Si–O bond cleavage in Si(OH)₃-OSi(OH)₃ (a cluster model of SiO₂) by F⁻ in aqueous solution, explicit solvation by 6 further H2O, 1 mol dm⁻³ etchant, by an associative mechanism; B3LYP-D4/C-PCM (remark: this method missed its lab check); G(top) − G(bottom) at 25 °C for the two points that set the ωB97M-V barrier: 79.4 kJ/mol
boron-doped GaN, hexagonal BN-like polymorph with planarity enforced, 8.33% cation-site doping, 0% biaxial strain relative to the wurtzite phase's (0001) plane, one Ga₄₄B₄N₄₈ SQS cell; DFT (LDA) (remark: not checked against measurements); energy relative to the wurtzite film: 497.5 meV per formula unit
non-crystalline Si₃N₄ with 4.3 surface NH₂ and 4.3 surface NH per square nanometer, reaction N-H* + Hf(MeCp)2Me(OMe) → N-Hf(MeCp)2Me* + MeOH (Hf(MeCp)2Me(OMe) = methoxo(methyl)bis(methylcyclopentadienyl)hafnium) at a full inhibitor layer of butanal (bound by butanal → C4H8O*; 0.9 per nm²), 1.16 nm² periodic slab, gas held at 10 Pa; transition-state theory on HSE06-D3(BJ)//r2SCAN+rVV10 (remark: not checked against measurements; its edge-sharing tetrahedra may be unusually reactive; one patch of a glass that a learned potential made; the slab has a lower form; with estimated vibrations); base-10 logarithm of the per-site net rate in s⁻¹ at 150 °C, assuming no competing reactions: -4.0; base-10 logarithm of the per-site net rate in s⁻¹ at 250 °C, assuming no competing reactions: -4.1; base-10 logarithm of the per-site net rate in s⁻¹ at 350 °C, assuming no competing reactions: -4.1
reaction CH2C* → CH2* + C* on Ni/Si-terminated NiSi(010) (axes b < a < c); RPBE//rev-vdW-DF2 (remark: not checked against measurements); energy change of the surface reaction, each species adsorbed on its own: 0.34 eV
bare (0001) face of ruthenium, reaction Hf(MeCp)2Me(OMe) → C14H19HfO* + H* (by C-H scission; Hf(MeCp)2Me(OMe) = methoxo(methyl)bis(methylcyclopentadienyl)hafnium) at a full inhibitor layer of (dimethylamino)trimethylsilane (bound by SiMe3(NMe2) → SiC5H14N* + ½ H2; 1.9 per nm²), less one molecule per cell,, 1.57 nm² supercell; rev-vdW-DF2//r2SCAN+rVV10 (remark: not checked against measurements; an unconfirmed saddle; other bonds change too; the inhibitors move aside, over an unknown barrier); transition-state energy referenced to the reactants at infinite separation: -1.10 eV; inhibitor-induced shift in transition-state energy (inhibited minus uninhibited surface, each at its best site): 0.63 eV
amorphous InGaZnO₄ (a-InGaZnO₄), H atom (of a hydroxyl; nearest O at 0.967 and 2.44 Å; its O has Zn at 1.98 Å (which has 5 O), Zn at 2.14 Å (5 O), In at 2.36 Å (6 O)) at interstitial H (charge -1; as a hydroxyl; nearest metals Zn at 2.5 Å, Zn at 2.5 Å, Ga at 2.7 Å, In at 2.9 Å and Ga at 3.0 Å); HSE06 on r2SCAN geometries (remark: such values missed their lab check, which had only other elements; a learned potential made the glass; it may ionize in a larger cell; metals trap two of the electrons, and in HSE06 such forms are almost never as stable as charge +1); ²H QCC (C_Q): 0.302 MHz; quadrupolar asymmetry: 0.03
reaction N2* → 2 N* on Si-terminated C54-TiSi2(111); rev-vdW-DF2 (remark: not checked against measurements); energy change of the surface reaction, each species adsorbed on its own: -2.12 eV
perovskite-type BaSnO₃, C2/m film in (110) orientation, strained 0% along both in-plane directions; DFT (LDA) (remark: not checked against measurements; its symmetry isn't settled); energy of the strained cell relative to the stress-free cell: 0.0 meV per formula unit; average in-plane stress σ_avg (> 0 for tension): 0.0 GPa